With r²SCAN, we obtain for MgTiS3 in P1 a mean electron effective mass of 0.80 electron masses. Calculations on rhombohedral ordered Ge1.5Si1.5N4 in No. 146 with PBEsol yield a mean electron effective mass of 0.35 electron masses. With PBEsol, we obtain for orthorhombic tungsten(VI) dichloride dioxide in No. 26 (remark: doubtful) a mean electron effective mass of 0.64 electron masses. With PBE, we obtain for alpha-silicon nitride ((10-10)-plane biaxial strain: +2.4%, cell clamped out of plane) a mean electron effective mass of 0.39 electron masses. In experiments on Si3N4 (amorphous), the electron mass is 0.5 m_e (film, approximate value). With r²SCAN, we obtain for weberite-type Y3TaO7 in No. 20 (+2% uniaxial strain parallel to [010]) a mean electron effective mass of 1.16 electron masses. With LDA, we obtain for rhombohedral ordered PbZr0.5Ti0.5O3 in No. 160 ((0001) in-plane biaxial strain of +0.5%) (remark: doubtful) a mean electron effective mass of 1.38 electron masses. Calculations on orthorhombic TaNbO5 in No. 25 (-1% uniaxial strain parallel to [001]) with PBE yield a mean electron effective mass of 0.65 electron masses. With SCAN, we obtain for orthorhombic zinc tin nitride in No. 33 a mean electron effective mass of 0.05 electron masses.